Calculated properties

- antipolar orthorhombic Hf0.5Zr0.5O2 (space group Pbca) in which gadolinium and cerium substitute for 6.25% and 3.12% of the cations, respectively, and 1.56% of the oxygen sites are left empty to compensate, fully relaxed, single Zr15Hf14Gd2CeO63 SQS: DFT-LDA (remark: not checked against measurements) E − E_Pca2_1 -7.7 meV per formula unit
- gaseous Bi(OtBu), name: (tert-butoxo)bismuth: CCSD(T)//ωB97X-D3(BJ) (remark: not checked against measurements) vertical ionization potential 7.29 eV, adiabatic ionization energy (AIE) 7.29 eV, vertical electron affinity (VEA) 1.03 eV, EA_ad 1.26 eV, vertical electron detachment energy of the anion 1.24 eV
- Si-N bond-breaking reaction in wet etching of silicon nitride (modeled as a Si(NHSiH3)2F-NHSiH3 cluster) by aqueous HF2⁻ with NH4⁺, 1 M pre-complexed etchant, +3 explicit H2O, associative route: LC-ωPBE-D3(BJ)/SMD//B3LYP-D4 (remark: this method missed its lab check) Gibbs free energy of association of the separated reactants into the reactant complex at 25 °C 31.2 kJ mol⁻¹, ΔG‡(TS1) vs. separated reactants (Si–F formation, 25 °C) 52.6 kJ mol⁻¹, Gibbs energy change from the separated reactants to the first intermediate (adduct) at 25 °C 23.2 kJ mol⁻¹, G(TS2, 2 H transfers) − G(separated reactants) at 25 °C 32.1 kJ mol⁻¹, Gibbs energy ΔG of the 2nd intermediate (addition complex) relative to the infinitely separated reactants at 25 °C 3.3 kJ mol⁻¹, G(TS3, Si-N breaking) − ΣG(isolated reactants) at 25 °C 27.8 kJ mol⁻¹
- monoclinic ZrO2 (space group P2_1/c), N interstitial defect (N_i), charge 0, spin 1/2, about C1 symmetry, nucleus: O with 1 N at 1.38 Å and 3 Zr at 2.18 to 2.35 Å, 1.38 Å from the atom with the most spin: PBEsol on HSE06 geometries (remark: this charge is never the stable one) isotropic hyperfine parameter a for ¹⁷O -9.43 MHz, axial component of the ¹⁷O hyperfine tensor, (A∥ − A_iso)/2 -37.3 MHz, nuclear quadrupole coupling constant of ¹⁷O -8.67 MHz, Voronoi spin population of the atom 0.211 electrons
- Ni diffusion along the Σ9 (114)[1-10] symmetric tilt grain boundary in bcc W: r²SCAN (remark: this method missed its lab check; may depend on the cell's width) barrier to nickel migration by an interstitial or interstitialcy mechanism along [22-1] 4.43 eV
- COOH(ads) → COH(ads) + O(ads) on the Ru(10-15) surface: RPBE//rev-vdW-DF2 activation energy from the adsorbed reactant 1.38 eV
- bare α-Al2O3(0001), intact adsorbed SiH(NMe2)3, coverage 0.73 per nm²: r²SCAN on r²SCAN+rVV10 geometries vacuum level (VL) shift due to the adsorbate, referenced to the adsorbate-free surface -1.24 eV
- amorphous In2O3 (a-In2O3), O atom (bonded to 3 In; 2.67 Å from the defect) at an O vacancy (charge +2; the missing O was bonded to 4 In; nearest metals In at 2.3 Å, In at 2.5 Å, In at 2.5 Å, In at 2.6 Å and In at 3.1 Å): r²SCAN (remark: such values missed their lab check; a learned potential made the glass) C_Q(¹⁷O) 4.13 MHz, η (EFG) 0.72
- gaseous TiF(OH)2⁻, singlet, anion of: fluorodihydroxotitanium: B2GP-PLYP-D3(BJ)//ωB97X-D3(BJ) triplet energy relative to the singlet (without ZPE) 0.15 eV
- amorphous In-Ga-Zn oxide (In:Ga:Zn = 1:1:4), In atom (neighbours O at 2.12, 2.15, 2.17, 2.20 and 2.25 Å; nearest metal Ga at 3.00 Å; 2.13 Å from the defect) at an O vacancy (charge +1; the missing O was bonded to 1 In, 1 Ga and 1 Zn; nearest metals Ga at 1.7 Å, In at 2.1 Å, Zn at 2.4 Å, In at 3.5 Å and In at 3.5 Å): HSE06 on r²SCAN geometries (remark: not checked against measurements; a learned potential made the glass; it may ionize in a larger cell; this method's Ga and In couplings were 30 to 70% too small in two measured radicals; the isotropic part lacks core polarization; this form is never the stable one in HSE06) A_iso(¹¹⁵In) 651 MHz, ¹¹⁵In A-tensor principal value (smallest by absolute value) 628 MHz, intermediate-magnitude principal value of the ¹¹⁵In hyperfine tensor 629 MHz, largest-magnitude principal value of the ¹¹⁵In hyperfine tensor 695 MHz
- amorphous oxide of Ga and Zn in the atomic ratio 1:5, O atom (bonded to 1 Ga and 2 Zn; 3.40 Å from the defect) at interstitial H (charge +1; as a hydroxyl; nearest metals Zn at 2.4 Å, Zn at 2.6 Å, Zn at 2.6 Å, Zn at 2.6 Å and Zn at 2.7 Å): r²SCAN (remark: such values missed their lab check; a learned potential made the glass) C_Q(¹⁷O) -4.76 MHz, η (EFG) 0.88
- NH2/NH-terminated amorphous Si3N4 (4.3 NH2/nm², 4.3 NH/nm²), reaction [C2F3O2]* + Ru(tmm)(CO)3 → [C2F3O2]Ru(tmm)(CO)2* + CO (Ru(tmm)(CO)3 = tricarbonyl(trimethylenemethane)ruthenium) at a full inhibitor layer of CF3COOH (bound by CF3COOH + NH2* → C2O2F3* + NH3; 3.4 per nm²), in-plane cell area 1.16 nm², pressure of the gas 10 Pa: transition-state theory on optB88-vdW//r²SCAN+rVV10 (remark: not checked against measurements; an unconfirmed saddle; its edge-sharing tetrahedra may be unusually reactive; one patch of a glass that a learned potential made; the slab has a lower form; with estimated vibrations) log10(r_net / s⁻¹) per site at 150 °C, competing reactions neglected -12.4, log10(r_net / s⁻¹) per site at 250 °C, competing reactions neglected -10.1, log10(r_net / s⁻¹) per site at 350 °C, competing reactions neglected -8.5
- a random fcc Cu0.667Zn0.333 alloy: r²SCAN average net atomic charge of Cu from Bader analysis -0.08 e, average net atomic charge of Zn from Bader analysis 0.15 e
- non-crystalline HfO2 carrying 6.7 OH per nm² of surface, C atom (bonded to 3 H and C; one of 2 alike) of intact adsorbed AlMe2(OiPr), θ = 0.84 nm⁻²: HSE06 ΔSCF on r²SCAN+rVV10 geometries (remark: its lab check passed, but had no case like this; one small patch, and a learned potential made the glass) BE(C 1s) relative to E_vac of the surface prior to adsorption (single-line experimental calibration) 289.26 eV
- TaN (space group P-6m2), He migration by the interstitial mechanism, in the slowest direction, within the (001) plane: RPBE + harmonic transition-state theory on rescaled r²SCAN geometries and vibrations (remark: not checked against measurements; most of the impurity would be trapped at vacancies, so a measured diffusivity would be lower) common logarithm of the diffusion constant in m² s⁻¹ at 100 °C -38.3, common logarithm of the diffusion constant in m² s⁻¹ at 400 °C -23.6, common logarithm of the diffusion constant in m² s⁻¹ at 800 °C -16.8, activation energy for diffusion from the Arrhenius slope at 400 °C 2.44 eV, log10 D0 (D0 in m²/s, T = 400 °C) -5.3
- amorphous InGaZnO4 generated with a cooling rate of 270 K/ps, O atom (bonded to 2 In and 1 Ga; to 2 In, 1 Ga and 1 Zn without the defect; 3.22 Å from the defect) at an O vacancy holding one H (charge +1; as H on metal; the missing O was bonded to 1 In and 3 Zn; nearest metals Zn at 1.9 Å, Zn at 2.3 Å, In at 2.6 Å, Zn at 2.9 Å and Ga at 3.2 Å): LAK on r²SCAN geometries (remark: such values missed their lab check; a learned potential made the glass; includes a lasting rearrangement of the glass) C_Q(¹⁷O) 2.29 MHz
- amorphous oxide with a metal composition of In:Ga:Zn = 1:4:1, In atom (bonded to 5 O at 2.04 to 2.39 Å), melt-quench model no. 1, without defects: LAK on r²SCAN geometries (remark: such values missed their lab check, which had only other elements; a learned potential made the glass) indium-115 quadrupolar coupling C_Q -223 MHz
- clean (100) surface of TiN, reaction Ru(EtCp)(dmpd) → Ru(EtCp)* + dmpd* (Ru(EtCp)(dmpd) = (2,4-dimethylpentadienyl)(ethylcyclopentadienyl)ruthenium) at a full inhibitor layer of acetic acid (bound by AcOH → C2H3O2* + ½ H2; 5.6 per nm²), less one molecule per cell,, in-plane cell area 1.78 nm², pressure of the gas 10 Pa: transition-state theory on r²SCAN+rVV10 (remark: not checked against measurements; a product has no bond to the surface, and might desorb; from a constrained structure, not a true saddle; with estimated vibrations) log10(r_net / s⁻¹) per site at 150 °C, competing reactions neglected -26.7, log10(r_net / s⁻¹) per site at 250 °C, competing reactions neglected -21.8, log10(r_net / s⁻¹) per site at 350 °C, competing reactions neglected -18.6
- adsorbed Si(CH3)(OC(CF3)(CHC(CF3)(O))) on copper (111): optB88-vdW//rev-vdW-DF2 (remark: the same calculation in rev-vdW-DF2 missed its lab check) E_f vs. CH4(g), SiH4(g), H2O(g), HF(g) and H2(g) 8.54 eV
- one Mn atom on free-standing monolayer graphene with a pore from four removed atoms (one C and its three nearest neighbours) edged by 6 atoms each bearing one H: RPBE on r²SCAN+rVV10 geometries (remark: the same calculation in r2SCAN+rVV10 missed its lab check) E_bind at the most favourable binding site, free-atom reference, positive when bound 0.59 eV, ΔETS for atom permeation, referenced to the gas-phase atom 0.05 eV, ΔE at the most stable site, relative to an adatom on the defect-free sheet -0.83 eV, saddle-point energy for permeation through the sheet, relative to an adatom on the pristine sheet -0.19 eV
- clean W(110) vs. a-Si3N4 bearing 4.3 NH2/nm² and 4.3 NH/nm², initial uptake of WOCl4 with no inhibitor, precursor pressure of 10 Pa: transition-state theory on optB88-vdW//r²SCAN+rVV10 (no better than guessing on published processes) (remark: r2SCAN+rVV10 missed its lab check on sticking probabilities; first steps on ideal surfaces, not a film's selectivity; one patch of a glass that a learned potential made; the slab has a lower form; this approach missed its lab check on selectivity; uptake on W(110) may be too high) log10(R_W(110)/R_Si3N4) for uptake at 250 °C 0.0, log10(R_W(110)/R_Si3N4) for uptake at 400 °C 0.0, log10(R_W(110)/R_Si3N4) for uptake at 550 °C 0.0
- AlMe3 adsorbed on α-cristobalite SiO2(101) with 4.9 single silanols per nm², undissociated, 0.61 molecules/nm²: rev-vdW-DF2//r²SCAN+rVV10 (remark: the same calculation in r2SCAN+rVV10 missed its lab check) E(adsorbate/surface) − E(surface) − ½E(Al2Me6) -0.52 eV
- polar orthorhombic (Pca21) HfO2 with Y on 6.25% of the cation sites and compensating vacancies on 1.56% of the O sites, (111) film at +1% biaxial strain, one quasi-random Hf30Y2O63 cell, single domain, axis 1 the long one and 3 along the polarization as counted from fluorite: GGA-PBEsol (remark: not checked against measurements) elastic stiffness coefficient c11 (Voigt notation) 340 GPa, elastic stiffness coefficient c22 (Voigt notation) 373 GPa, elastic stiffness coefficient c33 (Voigt notation) 371 GPa, elastic stiffness coefficient c23 (Voigt notation) 121 GPa, elastic stiffness coefficient c13 (Voigt notation) 102 GPa, elastic stiffness coefficient c12 (Voigt notation) 132 GPa
- Si(100)-(2×1), with one H on each dimer atom, H2 adsorbed, 1.18 nm² cell: rev-vdW-DF2//r²SCAN+rVV10 (remark: not checked against measurements) molecular adsorption energy, E(surface + molecule) − E(surface) − E(molecule) -0.05 eV